Simulation summary

compound; symmetry; case; functional; remark; relative energy vs. the Cm ordering with 42% heteroatomic pairs [meV atom⁻¹]
ordered Sn₀.₁₂₅Si₀.₃₇₅Ge₀.₅; Pm, no. 6; -; HSE06; doubtful: it includes the strain energy of another functional's geometry; -5.635
ordered In₀.₂₅Ga₀.₇₅As; Pm, no. 6; -; PBEsol; -; -2.410
ordered Al₀.₂₅Ga₀.₇₅As; Cm, no. 8; Cm order with 46% unlike pairs; GFN1-xTB (tight binding); -; -1.364
ordered In₀.₇₅Ga₀.₂₅N; Cc, no. 9; -; HSE06; doubtful: it includes the strain energy of another functional's geometry; -7.353
ordered In₀.₇₅Al₀.₂₅As; Pm, no. 6; -; PBEsol; doubtful: it includes the strain energy of another functional's geometry; 4.377
Cd4SeTe3; Cc; -; PBE; doubtful: it includes the strain energy of another functional's geometry; -1.255
ordered Sc₀.₂₅Al₀.₇₅N; Cc, no. 9; -; PET-OMAD-S (machine-learned potential); -; -9.133
BeZn₃Te₄; Pm, no. 6; -; MACE-MPA-0 (machine-learned potential); -; 5.749
ordered Ga₀.₂₅Al₀.₇₅As; Cc, no. 9; -; GFN1-xTB (tight binding); -; -0.073
AlGa3N4; Pm; -; PBE; doubtful: it includes the strain energy of another functional's geometry; -1.151
ordered In₀.₇₅Al₀.₂₅Sb; Cm, no. 8; Cm order with 33% unlike pairs; PET-OMAD-S (machine-learned potential); -; 0.483
ordered InAs₀.₂₅P₀.₇₅; Cc, no. 9; -; PBE; -; -0.555